Calculated properties

HSE06 on r2SCAN geometries gives an In atom (bonded to 5 O; 3.93 Å from the defect) at interstitial H (charge -1; as H on metal; nearest metals Ga at 1.6 Å, In at 2.9 Å, Zn at 2.9 Å, In at 3.1 Å and Zn at 3.1 Å) in InGaZnO₄ (amorphous, low density, 4.75 g/cm³) (remark: such values missed their lab check, which had only other elements; a learned potential made the glass; the structure isn't a minimum in HSE06; usually not the lowest form at this charge; includes a lasting rearrangement of the glass) a ¹¹⁵In quadrupolar coupling constant C_Q of -172 MHz.
transition-state theory on ωB97M-V//r2SCAN+rVV10 gives the reaction OH* + Hhfac → hfac* + H2O (Hhfac = hexafluoroacetylacetone (enol)) on amorphous SiO₂ with a methylated surface, used as a model of SiOCH, having 2.8 Si-CH₃ and 1.4 OH per square nanometer (1.45 nm² cell, gas at 10 Pa) (remark: r2SCAN+rVV10 missed its lab check on sticking probabilities; one patch of a glass that a learned potential made; the slab may have a lower form) a log10(net TOF / s⁻¹) at 150 °C, without competing reactions of -4.9, a log10(net TOF / s⁻¹) at 250 °C, without competing reactions of -4.3, a log10(net TOF / s⁻¹) at 350 °C, without competing reactions of -3.8 and a log10(net TOF / s⁻¹) at 450 °C, without competing reactions of -3.5.